1. amorphous InGaZnO<sub>4</sub> cooled from the melt at 270 K/ps, 10 non-hydroxyl O atoms (those within 4 Å of the defect) at interstitial H (charge -1; as a hydroxyl; nearest metals Ga at 2.5 Å, Zn at 2.6 Å, Ga at 2.6 Å, In at 2.8 Å and Ga at 3.0 Å): r2SCAN (remark: not checked against measurements; a learned potential made the glass; metals trap two of the electrons, and in HSE06 such forms are almost never as stable as charge +1; includes a lasting rearrangement of the glass; without the cell's charged background, about 0.2 eV higher per unit of positive charge) site-averaged initial-state O 1s CLBE shift relative to the same sites without the defect 0.14 eV